DFT results

At the DFT-LDA level, the TiV₃C₂P₂(112̄0) surface (P3m1, No. 156) (4.6 Å thick layer) shows a density of states N(E) averaged over approximately EF ± 0.2 eV of 0.710 states/eV per atom.
According to optB86b-vdW, the V₄Mo₅(110) surface (I4/mmm, No. 139) (12.9 Å thick layer) has a density of states N(E) averaged over approximately EF ± 0.2 eV of 0.808 states/eV per atom.
At the rVV10 level, a 2D sheet of Hf₃Ta₂Se₁₀ (C2/m, No. 12) (1 monolayer) shows a density of states N(E) averaged over approximately EF ± 0.2 eV of 0.380 states/eV per atom.
According to HISS, Zr2RuZn (P4/mmm) has a density of states N(E) averaged over approximately EF ± 0.2 eV of 0.197 states/eV per atom.
According to r2SCAN meta-GGA, the (001) surface of Ta6W5Ru (Immm) (13.6 Å film) has a density of states N(E) averaged over approximately EF ± 0.2 eV of 0.651 states/eV per atom.
According to HSE06 hybrid DFT, Mg2Au3Ag3 (Immm) has a density of states N(E) averaged over approximately EF ± 0.2 eV of 0.251 states/eV per atom.
At the DFT (PBEsol) level, LaCoGeN (P4/nmm, No. 129) shows a density of states N(E) averaged over approximately EF ± 0.2 eV of 0.520 states/eV per atom, a modulus of rigidity (Hill average) of 69.09 GPa, a Hill-averaged Young's modulus of 179.1 GPa, a c11 of 208.0 GPa, a c12 of 109.4 GPa and a c13 of 104.8 GPa.
At the r2SCAN meta-GGA level, the Sr₃Ga₄(100) surface (Immm, No. 71) (6.4 Å thick layer) shows a density of states N(E) averaged over approximately EF ± 0.2 eV of 0.675 states/eV per atom.
According to r2SCAN meta-GGA, the Ni₃AgAl₄(110) surface (P4/mmm, No. 123) (6.1 Å thick layer) (remark: doubtful) has a density of states N(E) averaged over approximately EF ± 0.2 eV of 0.419 states/eV per atom.
According to DFT (PBEsol), the YbGa₂Al₂(100) surface (I4/mmm, No. 139) (8.3 Å thick layer) has a density of states N(E) averaged over approximately EF ± 0.2 eV of 1.287 states/eV per atom.
According to AM05, the ordered Mn₂Ga₀.₅Al₂.₅(100) surface (C2/m, No. 12) (17.7 Å thick layer) has a density of states N(E) averaged over approximately EF ± 0.2 eV of 0.747 states/eV per atom, a spin polarization near EF of -21.88 % and a largest on-site spin moment of 3.692 μ_B.
At the DFT (PBEsol) level, MoPAs (Cmc2₁, No. 36) shows a density of states N(E) averaged over approximately EF ± 0.2 eV of 0.174 states/eV per atom.
According to HSEsol, Nb₈Fe (Fmmm, No. 69) has a density of states N(E) averaged over approximately EF ± 0.2 eV of 0.818 states/eV per atom.
According to r2SCAN meta-GGA, a (0001) film of Pt2AuSn4 (about 9 Å thick (on the ordered crystal's own axes), with Si for the outermost Sn) (remark: doubtful) has a density of states N(E) averaged over approximately EF ± 0.2 eV of 0.518 states/eV per atom.
According to TASK, the In₃Se₂S₂(010) surface (C2/m, No. 12) (5.8 Å thick layer) has a density of states N(E) averaged over approximately EF ± 0.2 eV of 0.275 states/eV per atom.
At the DFT (PBEsol) level, the BaAgSi(112̄0) surface (P6₃/mmc, No. 194) (10.9 Å thick layer) shows a density of states N(E) averaged over approximately EF ± 0.2 eV of 0.867 states/eV per atom.
At the DFT (PBEsol) level, SrCa₃Zn (Cm, No. 8) shows a density of states N(E) averaged over approximately EF ± 0.2 eV of 1.295 states/eV per atom, a modulus of rigidity (Hill average) of 7.91 GPa, a Hill-averaged Young's modulus of 20.96 GPa, a Poisson's ratio (Voigt–Reuss–Hill average) of 0.325, a polycrystalline longitudinal sound velocity of 3.499 km s⁻¹ and a polycrystalline shear wave velocity of 1.782 km s⁻¹.
At the BLYP level, LaPdAuGe₂ (P4/nmm, No. 129) shows a density of states N(E) averaged over approximately EF ± 0.2 eV of 0.426 states/eV per atom.
According to r2SCAN+rVV10, the (110) surface of Pd4P (I41/a) (5.4 Å film) has a density of states N(E) averaged over approximately EF ± 0.2 eV of 0.412 states/eV per atom.
At the HISS level, the HfNi₈(100) surface (I4/mmm, No. 139) (7.6 Å thick layer) shows a density of states N(E) averaged over approximately EF ± 0.2 eV of 0.172 states/eV per atom, a spin polarization near EF of 0.57 % and a largest on-site spin moment of 0.875 μ_B.
According to DFT-LDA, MoAlSb (I4mm, No. 107) has a density of states N(E) averaged over approximately EF ± 0.2 eV of 0.128 states/eV per atom.
At the DFT (PBEsol) level, FeCoNi3 (I4mm) shows a density of states N(E) averaged over approximately EF ± 0.2 eV of 1.138 states/eV per atom, a spin polarization near EF of -66.08 %, a modulus of rigidity (Hill average) of 98.36 GPa, a Hill-averaged Young's modulus of 256.9 GPa, a c11 of 395.7 GPa and a c12 of 93.30 GPa.
At the HISS level, a (100)-oriented film of Mg₂LaZn₂ (with a thickness of about 9 Å, orientation given in the ordered crystal's own axes) shows a density of states N(E) averaged over approximately EF ± 0.2 eV of 0.594 states/eV per atom.
At the HSE06 hybrid DFT level, the CuPtSb(110) surface (F4̄3m, No. 216) (8.6 Å thick layer) shows a density of states N(E) averaged over approximately EF ± 0.2 eV of 0.400 states/eV per atom.
According to DFT (PBEsol), the La₂Ir(101̄0) surface (P3̄m1, No. 164) (7.3 Å thick layer) has a density of states N(E) averaged over approximately EF ± 0.2 eV of 1.449 states/eV per atom.
According to r2SCAN meta-GGA, FeCo₃Pd₂ (P3̄m1, No. 164) has a density of states N(E) averaged over approximately EF ± 0.2 eV of 0.773 states/eV per atom, a spin polarization near EF of -65.02 %, a modulus of rigidity (Hill average) of 59.93 GPa, a Hill-averaged Young's modulus of 162.4 GPa, a c11 of 296.5 GPa and a c12 of 142.9 GPa.
At the HSE06 hybrid DFT level, the Rh₄Co(110) surface (I4/m, No. 87) (8.3 Å thick layer) shows a density of states N(E) averaged over approximately EF ± 0.2 eV of 0.453 states/eV per atom, a spin polarization near EF of -66.17 % and a largest on-site spin moment of 2.460 μ_B.
According to DFT-LDA, MgNiSi (P4/nmm, No. 129) has a density of states N(E) averaged over approximately EF ± 0.2 eV of 0.505 states/eV per atom.
At the MS-PBEl level, the SrNbIr(100) surface (P4/nmm, No. 129) (4.5 Å thick layer) shows a density of states N(E) averaged over approximately EF ± 0.2 eV of 1.350 states/eV per atom.
According to r2SCAN meta-GGA, LaFeGe₃ (I4mm, No. 107) (remark: doubtful: the cells may be in different spin or electronic states, so their differences needn't come from the stated change) has a density of states N(E) averaged over approximately EF ± 0.2 eV of 0.470 states/eV per atom.
At the DFT-LDA level, the (100) surface of Cu2SnTe3 (Imm2) (8.6 Å film) shows a density of states N(E) averaged over approximately EF ± 0.2 eV of 0.613 states/eV per atom.
At the r2SCAN meta-GGA level, LaAu₂Zn₂ (I4/mmm, No. 139) shows a density of states N(E) averaged over approximately EF ± 0.2 eV of 0.553 states/eV per atom.